Formula  System  Theory  Remark  Shift on doping of the fourth-lowest level into which the conduction band edge splits (majority spin) [eV]  Spectral weight of the fourth-lowest level into which the conduction band edge splits (majority spin) [%]
4H-SiC (space group P6₃mc) in which In replaces 6.25% of the C atoms (3.0×10²¹ cm⁻³)  periodic array of neutral dopants, site beside 4 Si (hexagonal), at the undoped r2SCAN lattice, site symmetry 3m, no spin-orbit coupling  HSE06 on r²SCAN geometries  not checked against measurements; another form is close in energy, and other methods may prefer it; the conduction band edge is ill-defined  0.360  16